Calculated properties

Ti3Sb [#140], (101) slab, 11.6 Å thick film by r2SCAN meta-GGA -> surface energy 1.55 J/m²
Ga2BAs3 [#119], (100) slab, 5.6 Å thick film by MS-PBEl (remark: doubtful: it includes the strain energy of another functional's geometry) -> surface energy 0.68 J/m²
TaIr [#123], (110) slab, 4.0 Å thick film by HSE06 hybrid DFT (remark: doubtful: it includes the strain energy of another functional's geometry) -> surface energy 3.16 J/m²
UReB4 [#65], (010) slab, 9.3 Å thick film by HSE06 hybrid DFT (remark: doubtful: it includes the strain energy of another functional's geometry) -> surface energy 2.94 J/m²